When CsPbPaS4 (Imma) is calculated with r²SCAN+rVV10, the mean Bader charge (Cs) is 0.81 e, the mean Bader charge (Pb) is 1.07 e, the mean Bader charge (Pa) is 2.33 e and the mean Bader charge (S) is -1.05 e.
When C₈H₆N₂ (P2₁2₁2₁) is calculated with r²SCAN+rVV10, the mean Bader charge (C) is 0.26 e, the mean Bader charge (H) is 0.08 e and the mean Bader charge (N) is -1.26 e.